First-principles data

| compound | space group | theory | result |
|---|---|---|---|
| Na₂PbGeBr₆ | R3, #146 | r2SCAN+rVV10 | electron density of states mass 3.3 m_e; effective density of conduction states at 300 K 1.5e+20 per cm³; distance to the next conduction band 0.00 eV; hole mass 0.51 m_e; hole density of states mass 0.48 m_e; effective density of valence states at 300 K 8.5e+18 per cm³ |
| RbEuSb (rubidium europium antimonide) | P4/nmm, #129 | r2SCAN+rVV10 shifted to the HSE06 gap | theoretical onset above band gap 0.02 eV; onset of direct absorption at 10 per μm 1.75 eV; direct absorption at 589 nm 13 per μm; efficiency of an ideal solar cell 0.5 μm thick by direct absorption 29.9 % |
| NdRu₂Si₂ (neodymium ruthenium silicide) | I4/mmm, #139 | DFT-r2SCAN | electrons per atom (filled shells, Nd 5d) 2.1; band centre from the Fermi level (filled shells, Nd 5d) -2.70 eV; electrons per atom (filled shells, Ru 4d) 7.5; band centre from the Fermi level (filled shells, Ru 4d) -2.45 eV; electrons per atom (filled shells, Si 3p) 2.7; band centre from the Fermi level (filled shells, Si 3p) -3.39 eV |
| Ba₂Nb₃WO₁₂ (barium niobium tungsten oxide) | R3̄m, #166 | r2SCAN+U | electrons per atom (filled shells, Ba 5p) 5.9; band centre from the valence band top (filled shells, Ba 5p) -13.46 eV; electrons per atom (filled shells, Nb 4d) 2.5; band centre from the valence band top (filled shells, Nb 4d) -5.50 eV; electrons per atom (filled shells, W 5d) 3.2; band centre from the valence band top (filled shells, W 5d) -5.16 eV |
| Ca3YbSb3 | Cc | r2SCAN+rVV10 | sizes of spin moments (with spin-orbit coupling, Yb) 0.31 μB |
| Co-Pt-Zn compound CoPt₆Zn | P4/mmm, #123 | DFT-r2SCAN | interband ε2 (3 eV) 14; interband ε2 (5 eV) 4.9 |
| Ag2AuSb | P4/mmm | DFT-HSE06 | theoretical band gap 0.0 eV |
| LaMnSbO | P4/nmm, #129 | DFT-r2SCAN | mean electron mass 2.60 m_e |
| MnInCrO₄ (manganese indium chromium oxide) | Imma, #74 | r2SCAN+U | field gradient Vzz (Mn) 0.62 ×10²¹ V/m²; field gradient's asymmetry (Mn) 0.31; quadrupole coupling size (Mn) 4.91 MHz; highest NQR line (Mn) 1.45 MHz; field gradient Vzz (In) -6.41 ×10²¹ V/m²; field gradient's asymmetry (In) 0.73 |
| ErNi₄P₂ (erbium nickel phosphide) | P4₂/mnm, #136 | DFT-r2SCAN | resistivity times mean free path along worst axis 19.7 ×10⁻¹⁶ Ω m² |
| Hf2Rh2Sn | P4/mbm | DFT-r2SCAN | energy of formation -0.8 eV/atom |
| Hf2RhCu | P4/mmm | DFT-r2SCAN | volume 17 Å³/atom |
| MgZnAl6 | Amm2 | DFT-r2SCAN | mean Bader charge (Mg) 1.55 e; mean Bader charge (Zn) -0.72 e; mean Bader charge (Al) -0.14 e |
| Pd-Zn-Al compound Pd₂ZnAl₄ | P4/mmm, #123 | DFT-r2SCAN | quadrupole coupling size (Al) 4.23 MHz; highest NQR line (Al) 1.13 MHz |
| C₃₃H₃₃Fe₃MoO₃P₃ | R3, #146 | r2SCAN with spin–orbit coupling | valence spin splitting 5 meV; conduction spin splitting 3 meV |
| Hf-Bi compound Hf₅Bi₄ | I4/m, #87 | r2SCAN+rVV10 | volume 26 Å³/atom |